Calculated properties

When Ba3HfZrTiO9 [P3m1, No. 156] is calculated with r²SCAN, the lowest optical-branch frequency at the BZ center (negative for an imaginary mode) is 89.05 cm-1.

We ran mBJ on KCuCl2 [I-42d, No. 122] and found that its conduction-band effective mass is 0.51 mₑ.

We ran PBEsol+DMFT on Ti2PtAu [Cmmm, No. 65] and found that its maximum long-time d-shell magnetic moment in the paramagnetic phase is 0.320 Bohr magnetons, its max. d-shell μ_inst is 1.665 Bohr magnetons and its effective mass enhancement is 1.319.

When GaB4As3PSb [P1, No. 1] is calculated with B1WC, the calculated direct gap E_g,dir is 2.493 eV.

We ran r²SCAN on MgHg2Zn3O6 [P3m1, No. 156] and found that its mean atomic volume is 13.4 A^3/atom.

We ran r2SCAN+D3(BJ) on rhombohedral Sb2Te3 [R-3m, No. 166] (-0.8% strain applied along the [1-100] axis) and found that its ⟨ε_⊥⟩ is 0.266 %.

When ordered CuAl0.5Ga0.5S0.5Te1.5 [P1, No. 1] is calculated with r²SCAN, the formation energy from the elements is -0.47 eV per atom.

When AuCuSb2 [Amm2, No. 38] is calculated with PBEsol, the formation energy from the elements is 0.03 eV per atom.

When Gd2MnFe2 [Immm] is calculated with PBEsol, the magnetization M is 2.60 μB per atom.

When ordered PbS0.25Te0.75 [C2/m, No. 12] is calculated with LDA (remark: doubtful: it includes the strain energy of another functional's geometry), the formation energy from the elements is -0.38 eV per atom.

When BaAl2Ge2O8 [P-3, No. 147] is calculated with PET-OMat-S (machine-learned potential) (remark: without LO-TO splitting), the highest Γ-point phonon frequency is 1036 cm-1.

We ran HSE06+D3(BJ) on 1T-VS2 [P-3m1, No. 164] (remark: doubtful) and found that its calculated bandgap energy is 0.30 eV.

When ordered ZrI0.5Cl0.5Br2 [Pm, No. 6] is calculated with rVV10, the formation energy from the elements is -1.65 eV per atom.

We ran MEAM (force field) on MnFe2 [Cmcm, No. 63] (+2.4% biaxial strain parallel to (100)) and found that its strain energy is 8.344 meV per atom and its ⟨σ_∥⟩ (tension positive) is 4.681 GPa.

Measurements on unstrained ZnO (P63mc) find a band gap of 3.2 eV (300 K). We ran GW (G₀W₀@PBEsol) on ZnO [P42/mnm] (+0.8% uniaxial strain along [001]) and found that its calculated direct gap E_g,dir is 2.206 eV.

We ran r²SCAN on TlSe3Cl [R3m, No. 160] and found that its mean NN distance is 2.629 angstrom, its a-axis length is 7.631 angstrom, its cell parameter along the c axis is 9.654 angstrom and its first-shell ⟨d⟩ at the Se site is 2.393 angstrom.

We ran PET-MAD-S 1.6 (machine-learned potential) on ordered W1.5Mo0.5Rh [Fmm2, No. 42] and found that its G_Hill is 76.29 GPa, its Hill-averaged Young's modulus is 209.0 GPa, its Poisson's ratio (Voigt–Reuss–Hill average) is 0.370, its polycrystalline P-wave velocity is 4.964 km/s, its polycrystalline shear wave velocity is 2.256 km/s and its Debye temperature from elastic constants is 302.1 K.

When Sn2ZrF8 [C2/m, No. 12] (+2.4% biaxial strain parallel to (001)) is calculated with HSE06, the calculated direct gap E_g,dir is 5.290 eV.

When In5N3As2 [R-3m, No. 166] is calculated with PBEsol (remark: without LO-TO splitting), the highest Γ-point phonon frequency is 404 cm-1.

When TiAuIn [P63/mmc, No. 194] is calculated with PBEsol, the C33 is 198.4 GPa, the C44 is 38.71 GPa, the free-carrier plasma energy averaged over all directions is 4.096 eV, the ħω_p,ab is 2.587 eV, the free-carrier plasma energy in the c direction is 6.079 eV and the orientationally averaged ρλ figure of merit is 10.32 10⁻¹⁶ Ω m².

When ordered GaP0.2As0.4Sb0.4 [Imm2, No. 44] is calculated with M06, the calculated bandgap energy is 1.31 eV.

When ordered Sr0.5Ca0.5MoO4 [I-4, No. 82] is calculated with LDA (remark: doubtful), the conduction-band effective mass is 2.80 mₑ.

When WSTe [P-3m1, No. 164] (ε_biax = +2.4% in the (0001) plane, all other strains zero) is calculated with PET-MAD-S 1.6+D3(BJ) (machine-learned potential), the strain energy is 13.37 meV per atom and the ⟨σ_∥⟩ (tension positive) is 3.947 GPa.

When Na4H3F [I4/mmm, No. 139] is calculated with r2SCAN+SOC, the formation energy from the elements is -0.95 eV per atom.